When a neutral Hg vacancy in CsCl-type LiHg [Pm-3m] (32-atom cell) is calculated with AM05, the density of states within about 0.4 eV of the Fermi level is 0.285 states/eV per atom. When a P substitutional on N (PN) in δ′-Ti2N (substitution level 1/10) is calculated with DFT (PBE), the density of states within about 0.4 eV of the Fermi level is 0.536 states/eV per atom. We ran rev-vdW-DF2 on a neutral Se monovacancy (VSe) (site 2 of 3) in TaMoSSe3 [P3m1] (periodic cell with 24 atoms) (remark: doubtful) and found that its density of states within about 0.4 eV of the Fermi level is 0.516 states/eV per atom. When a neutral C interstitial in Ti2CS [P63/mmc] (32-atom cell) is calculated with r2SCAN meta-GGA, the density of states within about 0.4 eV of the Fermi level is 0.333 states/eV per atom.